[ωB97X-D3(BJ)] protonolysis reaction Hf(OH)2F2(g) + H2O(g) → Hf(OH)3F(g) + HF(g): entropy change of the reaction at 298 K and 1 bar = 2.7 J/(mol K), ΔZPE of reaction = -5.1 kJ mol⁻¹